Simulation summary

## BaMgIn11 in C2/m
DFT-r2SCAN results
compression modulus: 39 GPa

## V6AuSn in Pm-3
DFT-r2SCAN results
compression modulus: 132 GPa

## Sc3CoAl3Si2 in P-62m
DFT-r2SCAN results
compression modulus: 115 GPa

## Y8NiGa2 in C2/m
DFT-r2SCAN results
compression modulus: 52 GPa